Calculated properties

When trigonal Ti<sub>2</sub>VCN<sub>2</sub> [P3m1] is calculated with r²SCAN+rVV10 (remark: doubtful: it includes the strain energy of another functional's geometry), the heat of formation is -1.51 eV atom⁻¹.